Compound  System  Theory  Remark  Result
amorphous indium gallium zinc oxide with an atomic ratio of In:Ga:Zn = 5:1:3  Zn atom (bonded to 4 O; 3.35 Å from the defect) at interstitial H (charge -1; as a hydroxyl; nearest metals Ga at 2.4 Å, In at 2.4 Å, In at 2.7 Å, Ga at 2.9 Å and In at 2.9 Å)  r2SCAN  such values missed their lab check; a learned potential made the glass; the structure isn't a minimum in HSE06; metals trap two of the electrons, and in HSE06 such forms are almost never as stable as charge +1; includes a lasting rearrangement of the glass  quadrupole coupling C_Q of ⁶⁷Zn 12.7 MHz; field-gradient asymmetry η 0.76
amorphous InGaZnO4 with a low mass density of 5.53 g cm⁻³  Zn atom (bonded to 4 O; 3.67 Å from the defect) at an O vacancy (charge +2; the missing O was bonded to 3 In; nearest metals In at 2.3 Å, In at 2.4 Å, In at 3.0 Å, Ga at 3.5 Å and In at 3.6 Å)  HSE06 on r²SCAN geometries  such values missed their lab check; a learned potential made the glass; includes a lasting rearrangement of the glass  quadrupole coupling C_Q of ⁶⁷Zn -31.7 MHz